DFT results

At the r2SCAN+rVV10 level, the LiTl(110)/Ag₂GeO₃(001) interface shows a shortest interatomic distance across the interface of 1.83 angstrom and an interface dipole of -2.19 eV.
According to r2SCAN+rVV10 with HSE06 band edges, a Fe(110) contact to 1L BiOBr (remark: this method failed a lab check: a barrier's change between two contacts, against spectra) has a p-SBH of 3.641 eV.
At the r2SCAN+rVV10 with HSE06 band edges level, a ThN(100)/SrAl₄O₇(001) Schottky contact (remark: this method failed a lab check: a barrier's change between two metals on one substrate) shows an n-SBH of 0.62 eV and a p-SBH of 4.97 eV.
According to r2SCAN with HSE06 band edges, Rh2Ge on Si(110) has an n-SBH of 0.47 eV and a p-SBH of 0.65 eV.
According to r²SCAN, Sc₃In on top of N-terminated diamond(110) has a specific interfacial energy of 3.63 J/m^2.
According to r2SCAN with HSE06 band edges, largely disordered AgOs deposited on a-ZrO₂, with 2 interfacial O atoms per nm² (remark: a learned potential made the glass; doubtful) has a p-SBH of 3.338 eV.
At the r2SCAN+rVV10 level, the KCuO₂(110)/HfS₂(0001) interface shows a separation work of 0.25 J/m^2, a shortest interatomic distance across the interface of 3.19 angstrom and an interface dipole of -1.27 eV.
According to r2SCAN+rVV10, a vertical GaTe/SnS₂ heterostructure of monolayers has an interfacial binding energy (Eb) of 11.91 meV/Å^2, an interlayer distance of 3.678 angstrom and an interface dipole of -0.053 eV.
At the r2SCAN with hybrid band edges level, amorphous Ga0.8Sc0.2O1.5 on 4H-SiC (remark: a learned potential made the glass) shows a valence-edge offset (barrier for holes) of 2.62 eV.
At the r2SCAN+rVV10 level, I4/mmm Tb2O2Te(101) on Fm-3m CeO2(111) shows a separation work of 0.99 J/m^2, a shortest interatomic distance across the interface of 2.28 angstrom and an interface dipole of -1.30 eV.
At the r²SCAN level, Ni₃Ir deposited on a-Al₂O₃ (remark: a learned potential made the glass; this method failed a lab check: effective work function on HfO₂) shows an effective work function of the metal on the dielectric of 4.434 eV.
According to r2SCAN+rVV10, the BaMg₂As₂(0001)/As₂Te₃(201) interface has a separation work of 0.38 J/m^2, a shortest interatomic distance across the interface of 2.67 angstrom and an interface dipole of -0.39 eV.
At the r2SCAN+rVV10 with HSE06 band edges level, Pa-3 SrN2O6(100) on P-43m Cu3TaSe4(100) shows a VBO (film − the substrate) of -4.50 eV and a CBO (film − the substrate) of -1.11 eV.
At the r2SCAN with HSE06 band edges level, Ti2N on ZnO(0001) (remark: this method failed its lab check) shows an n-SBH of -0.23 eV and a p-SBH of 2.73 eV.
At the r²SCAN level, VCoSi on top of AlGaN₂(10-10) shows a specific interfacial energy of 2.52 J/m^2.
According to r2SCAN with HSE06 band edges, V₂Ga₅ on top of AlGaN₂(10-10) (remark: this method failed its lab check) has an n-SBH of 1.96 eV and a p-SBH of 2.23 eV.
According to r2SCAN+rVV10, the ZnSb(100)/Sb₂Se₃(101) interface has a separation work of 0.31 J/m^2, a shortest interatomic distance across the interface of 2.46 angstrom and an interface dipole of -0.11 eV.
According to r2SCAN+rVV10, P42/ncm AuBr(001) on P63/mmc CaIn2P2(10-10) has a separation work of 0.27 J/m^2, a shortest interatomic distance across the interface of 2.62 angstrom and an interface dipole of 1.56 eV.
At the r2SCAN with HSE06 band edges level, CoSi on top of Si(111), with Te segregation (remark: this method failed its lab check) shows an n-SBH of 0.25 eV and a p-SBH of 0.87 eV.
At the r²SCAN level, LaGa₂ on top of GaN(0001) shows a specific interfacial energy of 1.14 J/m^2.
According to r2SCAN+rVV10, the Cu₁₅Si₄(110)/Sc₂O₃(110) interface (remark: this method failed a lab check: work of separation) has a separation work of 1.56 J/m^2.
According to r²SCAN, As in place of Si at the interface of HfSi2(010) on Si(001) (0.42×10¹⁴ per cm²) (remark: the contact is strongly strained; an idealized interface; this method failed its lab check) has an impurity energy at the interface relative to the Si interior of -0.79 eV and an energy to transfer the dopant from the HfSi₂ interior to the interface of -0.07 eV.
At the r2SCAN+rVV10 with HSE06 band edges level, P4132 Mo3Al2C(110) on Fm-3m Mg2Sn(110) (remark: this method failed a lab check: a barrier's change between two metals on one substrate) shows an n-SBH of 0.19 eV and a p-SBH of -0.15 eV.
At the r2SCAN+rVV10 level, the MgMoO₄(010)/KNdTe₂(10-14) interface shows a separation work of 0.29 J/m^2, a shortest interatomic distance across the interface of 2.57 angstrom and an interface dipole of -0.08 eV.
At the r2SCAN with HSE06 band edges level, crystalline ScWN₂ deposited on a-Al₂O₃, with 2 interfacial O atoms per nm² (remark: a learned potential made the glass; doubtful) shows a p-SBH of 3.896 eV.
According to r2SCAN+rVV10, the BaMg₂Sb₂(0001)/InGaAs₂(100) [zincblende (110)] interface has a separation work of 0.76 J/m^2, a shortest interatomic distance across the interface of 2.56 angstrom and an interface dipole of -0.81 eV.
According to r2SCAN+rVV10, the Ru(10-11)/HfSe₃(001) interface has a shortest interatomic distance across the interface of 2.43 angstrom and an interface dipole of 0.07 eV.
At the dielectric-dependent PBE0 level, the a-Hf₀.₇Ta₀.₃O₂.₁₅/4H-SiC insulator-semiconductor interface (remark: a learned potential made the glass) shows a calculated gate dielectric bandgap of 5.758 eV.
At the r²SCAN level, HfZr deposited on a-HfO₂ (remark: a learned potential made the glass; this method failed a lab check: effective work function on HfO₂) shows an effective work function of the metal on the dielectric of 3.517 eV.
According to a dielectric-dependent hybrid + spin-orbit coupling, the BaTiO₃/KTaO₃ heterojunction grown on Sr₀.₅Pb₀.₅Zr₀.₂₅Sn₀.₇₅O₃(001) (remark: this method failed a lab check: barrier for electrons) has a CBO (second layer − the first layer) of 0.240 eV.
According to r2SCAN with hybrid band edges, the a-Y₀.₆Er₀.₄O₁.₅/4H-SiC insulator-semiconductor interface (remark: a learned potential made the glass; 4f levels left out) has a valence-edge offset (barrier for holes) of 2.541 eV.
According to r2SCAN+rVV10, the Si-terminated A15-structured V₃Si(111)–Ru(0001) interface has an interfacial distance of 1.69 angstrom.